Computed values

When gaseous BF2(OH) (name: difluoro(hydroxy)borane) is calculated with binary-encounter-Bethe (BEB) theory on Hartree-Fock orbitals with an ωB97M-V threshold (remark: this method missed its lab check), the maximum total EI cross section is 4.86 Å². We ran binary-encounter-Bethe (BEB) theory on Hartree-Fock orbitals with an ωB97M-V threshold on gaseous SnCl2(OH)2 (name: dichlorodihydroxotin) (remark: this method missed its lab check) and found that its maximum total EI cross section is 12.0 Å². When gaseous CHFCl2 (name: dichlorofluoromethane) is calculated with binary-encounter-Bethe (BEB) theory on G0W0 levels//ωB97X-D3(BJ) (remark: this method missed its lab check), the maximum total EI cross section is 9.58 Å². When gaseous AlH(SiMe3) (name: hydrido(trimethylsilyl)aluminium) is calculated with binary-encounter-Bethe (BEB) theory on G0W0 levels//ωB97X-D3(BJ) (remark: this method missed its lab check), the maximum total EI cross section is 18.0 Å². We ran binary-encounter-Bethe (BEB) theory on Hartree-Fock orbitals with an ωB97M-V threshold on gaseous CHCl2Br (name: bromodichloromethane) (remark: this method missed its lab check) and found that its maximum total EI cross section is 11.9 Å². When gaseous FeCpEt(CO)2 (name: dicarbonyl(cyclopentadienyl)(ethyl)iron) is calculated with binary-encounter-Bethe (BEB) theory on G0W0 levels//ωB97X-D3(BJ) (remark: not checked against measurements), the maximum total EI cross section is 27.9 Å² and the electron energy at the ionization cross section maximum is 84 eV. When gaseous TiF2 (name: titanium difluoride) is calculated with binary-encounter-Bethe (BEB) theory on G0W0 levels//ωB97X-D3(BJ) (remark: not checked against measurements), the maximum total EI cross section is 6.34 Å² and the electron energy at the ionization cross section maximum is 102 eV. We ran binary-encounter-Bethe (BEB) theory on G0W0 levels//ωB97X-D3(BJ) on gaseous SbCl2(NiPr2) (name: dichloro(diisopropylamido)antimony) (remark: this method missed its lab check) and found that its maximum total EI cross section is 31.2 Å². We ran binary-encounter-Bethe (BEB) theory on G0W0 levels//ωB97X-D3(BJ) on gaseous C2HF (name: fluoroacetylene) (remark: this method missed its lab check) and found that its maximum total EI cross section is 5.06 Å². We ran binary-encounter-Bethe (BEB) theory on G0W0 levels//ωB97X-D3(BJ) on gaseous W(CO)5(NCMe) (name: (acetonitrile)pentacarbonyltungsten) (remark: not checked against measurements) and found that its maximum total EI cross section is 29.0 Å² and its electron energy at the ionization cross section maximum is 81 eV. When gaseous BCl2(hmds) (name: (bis(trimethylsilyl)amino)dichloroborane) is calculated with binary-encounter-Bethe (BEB) theory on G0W0 levels//ωB97X-D3(BJ) (remark: this method missed its lab check), the maximum total EI cross section is 36.4 Å². When gaseous InMe2(NMe3) (name: dimethyl(trimethylamine)indium) is calculated with binary-encounter-Bethe (BEB) theory on G0W0 levels//ωB97X-D3(BJ) (remark: this method missed its lab check), the maximum total EI cross section is 23.6 Å². We ran binary-encounter-Bethe (BEB) theory on G0W0 levels//ωB97X-D3(BJ) on gaseous Si(OMe)2(OEt) (name: ethoxodimethoxosilicon) (remark: this method missed its lab check) and found that its maximum total EI cross section is 20.1 Å². We ran binary-encounter-Bethe (BEB) theory on G0W0 levels//ωB97X-D3(BJ) on gaseous Ru(acac)(cod) (name: (acetylacetonato)(1,5-cyclooctadiene)ruthenium) (remark: not checked against measurements) and found that its maximum total EI cross section is 46.2 Å² and its electron energy at the ionization cross section maximum is 73 eV. We ran binary-encounter-Bethe (BEB) theory on G0W0 levels//ωB97X-D3(BJ) on gaseous Mo(NtBu)Cl (name: (tert-butylimido)chloromolybdenum) (remark: not checked against measurements) and found that its maximum total EI cross section is 22.9 Å² and its electron energy at the ionization cross section maximum is 71 eV. We ran binary-encounter-Bethe (BEB) theory on G0W0 levels//ωB97X-D3(BJ) on gaseous YI2(OH) (name: hydroxodiiodoyttrium) (remark: not checked against measurements) and found that its maximum total EI cross section is 17.9 Å² and its electron energy at the ionization cross section maximum is 58 eV. When gaseous InH3(PMe3) (name: trihydrido(trimethylphosphine)indium) is calculated with binary-encounter-Bethe (BEB) theory on G0W0 levels//ωB97X-D3(BJ) (remark: this method missed its lab check), the maximum total EI cross section is 19.0 Å². We ran binary-encounter-Bethe (BEB) theory on G0W0 levels//ωB97X-D3(BJ) on gaseous GeH4 (name: germane) (remark: this method missed its lab check) and found that its maximum total EI cross section is 5.30 Å². We ran binary-encounter-Bethe (BEB) theory on G0W0 levels//ωB97X-D3(BJ) on gaseous NbF2Cl2 (name: dichlorodifluoroniobium) (remark: not checked against measurements) and found that its maximum total EI cross section is 13.2 Å² and its electron energy at the ionization cross section maximum is 82 eV. When gaseous SnCl3(OSiH3) (name: trichloro(siloxo)tin) is calculated with binary-encounter-Bethe (BEB) theory on G0W0 levels//ωB97X-D3(BJ) (remark: this method missed its lab check), the maximum total EI cross section is 18.6 Å². When gaseous SbCl3(OMe2) (name: trichloro(dimethyl ether)antimony) is calculated with binary-encounter-Bethe (BEB) theory on Hartree-Fock orbitals with an ωB97M-V threshold (remark: this method missed its lab check), the maximum total EI cross section is 20.0 Å². We ran binary-encounter-Bethe (BEB) theory on G0W0 levels//ωB97X-D3(BJ) on gaseous GeH2(OMe)2 (name: dimethoxygermane) (remark: this method missed its lab check) and found that its maximum total EI cross section is 13.5 Å². When gaseous Mg(NEtMe)2 (name: bis(ethylmethylamido)magnesium) is calculated with binary-encounter-Bethe (BEB) theory on Hartree-Fock orbitals with an ωB97M-V threshold (remark: this method missed its lab check), the maximum total EI cross section is 23.8 Å². We ran binary-encounter-Bethe (BEB) theory on G0W0 levels//ωB97X-D3(BJ) on gaseous Mn(CF3)(CO)4 (name: tetracarbonyl(trifluoromethyl)manganese) (remark: not checked against measurements) and found that its maximum total EI cross section is 20.6 Å² and its electron energy at the ionization cross section maximum is 104 eV.